Simulation summary

With PBEsol, we obtain for Au₂S₃SeSiZn (Cm, No. 8) (remark: doubtful: it relaxed to a cell whose proportions differ from the given one's by over 8%) a mean electron mass of 0.44 electron masses.
As measured, Si3N4 (amorphous) has an electron mass of 0.5 m_e (film, approximate value). Calculations on beta-trisilicon tetranitride (P6₃/m, No. 176) (ε_[0001] = -0.8%, uniaxial) with r2SCAN+rVV10 yield a mean electron mass of 0.49 electron masses.
Calculations on the chromium manganese germanide CrMnGe (P6₃/mmc, No. 194) with PBEsol yield a density of states within about 0.2 eV of the Fermi level of 1.324 states/eV per atom, a spin polarisation near the Fermi level of -8.37 %, a largest spin moment on one atom of 1.190 μB, a magnetocrystalline anisotropy (positive for an easy axis) of 0.015 meV/atom, a magnetocrystalline anisotropy per volume (positive for an easy axis) of 0.202 MJ/m³ and an orbital moment of the most magnetic element of 0.027 μB.
Calculations on TaV₃Pd₄ intermetallic (Fmm2, No. 42) with r²SCAN yield a lattice constant c of 12.03 Å, a density of 10.66 g/cm³ and a mean distance to the nearest neighbour of 2.603 Å.
With SCAN, we obtain for AlB₆Sb₇ (R3, No. 146) (remark: doubtful: it includes the strain energy of another functional's geometry) an energy of formation of 0.37 eV per atom.
With PET-OMat-S (machine-learned potential), we obtain for Ru₄CoPt₃Al₈ intermetallic (I4/mmm, No. 139) (remark: without LO-TO splitting) a top optical phonon of 419 cm⁻¹.
Calculations on the holmium cobalt carbide HoCoC (P4₂/mmc, No. 131) (at 2.5 GPa) with PBEsol yield a lattice constant a of 3.560 Å, a lattice constant c of 6.705 Å, a density of 9.221 g/cm³, a mean distance to the nearest neighbour of 2.002 Å, a shortest distance from Co to its first shell of neighbours of 1.780 Å and a longest distance from Co to its first shell of neighbours of 1.780 Å.
Calculations on the tantalum cobalt germanide TaCoGe₂ (P4/nmm, No. 129) with PBEsol yield an elastic constant C33 of 270.7 GPa, an elastic constant C44 of 121.2 GPa, a Poisson's ratio (Hill average) of 0.265, a longitudinal speed of sound in a polycrystal of 5.343 km/s, a transverse speed of sound in a polycrystal of 3.021 km/s and an elastic Debye temperature of 411.7 K.
With rVV10, we obtain for the platinum tantalum niobium telluride PtTaNbTe₆ (Cm, No. 8) ((001)-plane biaxial strain: +3%, cell clamped out of plane) a calculated band gap of 0.00 eV.
With PBEsol, we obtain for a sheet of NpSeO5 an ionization potential of 5.58 eV.
Calculations on the titanium niobium ruthenium nitride Ti₂NbRuN₄ (P6̄m2, No. 187) with LDA (remark: doubtful: it includes the strain energy of another functional's geometry) yield an energy of formation of -1.22 eV per atom.
Calculations on the iron cobalt selenide Fe₄CoSe₈ (C2/m, No. 12) with r²SCAN yield a density of 6.453 g/cm³, a mean distance to the nearest neighbour of 2.409 Å, a lattice constant a of 11.01 Å, a lattice constant b of 6.977 Å, a lattice constant c of 8.102 Å and a β of the conventional cell of 130.9 °.